Calculated properties

formula, case, theory, remark, result
BCl3 on fluorinated α-Al2O3(0001) with a terminal F coverage of 5.1 nm⁻² and a bridging F coverage of 5.1 nm⁻², "intact molecule, surface coverage 0.73 nm^-2", r2SCAN+rVV10, "at best metastable, as a reacted form is lower in r2SCAN+rVV10", shortest adsorbate–surface Cl–Al distance 2.29 angstrom; shortest adsorbate–surface B–F distance 1.56 angstrom; maximum adsorption-induced B–Cl bond length change 0.259 angstrom
TaCl5 adsorbed on Al-terminated Al3Ta(110) precovered with 4.3 I per nm², 1.4 nm² cell, rev-vdW-DF2, -, "shortest Cl-Al distance (adsorbate Cl, surface Al) 2.39 angstrom; longest tantalum-chlorine bond length in the adsorbate 2.52 angstrom"